1. near-interface As dangling bond backed by Al, Ga and In (one each) in an Al$_2$O$_3$ on As-terminated In$_{0.5}$Ga$_{0.5}$As(001) stack, 1.1 Å into the In0.5Ga0.5As from interface 1, the upper As-terminated (001) face of In0.5Ga0.5As against Al2O3, total charge +1, reaction: As-H + H on an anion → bare As + H2: HSE06 (remark: one path at one site in one model; the bonds that change differ from those named; not checked against measurements) energy of the initial state relative to the neutral dangling bond alone, H2 in the gas and a hole at the valence edge of In0.5Ga0.5As -0.50 eV, energy of the transition state relative to the neutral dangling bond alone, H2 in the gas and a hole at the valence edge of In0.5Ga0.5As 0.54 eV, energy of the final state relative to the neutral dangling bond alone, H2 in the gas and a hole at the valence edge of In0.5Ga0.5As -0.24 eV